amorphous SiO2 surface with an OH density of 4.1 nm⁻², reaction O-H* + HfCl4 → O-HfCl3* + HCl at a full inhibitor layer of benzotriazole (bound by benzotriazole + OH* → C6H4N3* + H2O; 2.1 per nm²), less one molecule per cell,, 1.45 nm² supercell by optB88-vdW//r²SCAN+rVV10 (remark: not checked against measurements; one patch of a glass that a learned potential made; the reference layer relaxed to a lower form; the slab has a lower form) -> TS energy relative to separated reactants -0.19 eV, transition-state energy relative to the adsorbed state 1.19 eV, change in transition-state energy due to the inhibitor (inhibited − uninhibited, most favorable site on each) 0.50 eV, ΔE_r for forming the adsorbed products from the non-interacting reactants -0.48 eV, reaction energy between isolated reactants and isolated products -0.51 eV
NH2/NH-terminated amorphous Si3N4 (4.3 NH2/nm², 4.3 NH/nm²), reaction Mo(CO)6 → Mo(CO)5* + CO at a full inhibitor layer of acetic acid (bound by AcOH + NH2* → C2H3O2* + NH3; 4.3 per nm²), less one molecule per cell,, 1.16 nm² supercell by ωB97M-V//r²SCAN+rVV10 (remark: not checked against measurements; its edge-sharing tetrahedra may be unusually reactive; one patch of a glass that a learned potential made; the slab has a lower form) -> TS energy relative to separated reactants 0.46 eV, transition-state energy relative to the adsorbed state 1.13 eV, change in transition-state energy due to the inhibitor (inhibited − uninhibited, most favorable site on each) -0.11 eV, ΔE_r for forming the adsorbed products from the non-interacting reactants 0.00 eV, reaction energy between isolated reactants and isolated products 0.20 eV
pristine W(110), reaction Ru(EtCp)2 → C14H17Ru* + H* (by C-H scission; Ru(EtCp)2 = bis(ethylcyclopentadienyl)ruthenium) at a full inhibitor layer of 3-hexyne (bound by hexyne → C6H9* + ½ H2; 3.4 per nm²), 1.48 nm² supercell by r²SCAN+rVV10 (remark: not checked against measurements; an unconfirmed saddle) -> TS energy relative to separated reactants 1.23 eV, transition-state energy relative to the adsorbed state 1.99 eV, change in transition-state energy due to the inhibitor (inhibited − uninhibited, most favorable site on each) 5.25 eV
pristine Ru(0001), reaction [I]* + Hf(NMe2)4 → NMe2* + [I]Hf(NMe2)3* (Hf(NMe2)4 = tetrakis(dimethylamido)hafnium) at a full inhibitor layer of iodoethane (bound by EtI → C2H4* + I* + ½ H2; 2.5 per nm²), less one molecule per cell,, 1.57 nm² supercell by rev-vdW-DF2//r²SCAN+rVV10 (remark: not checked against measurements) -> TS energy relative to separated reactants -0.04 eV, transition-state energy relative to the adsorbed state 0.64 eV, ΔE_r for forming the adsorbed products from the non-interacting reactants -0.40 eV, reaction energy between isolated reactants and isolated products 0.97 eV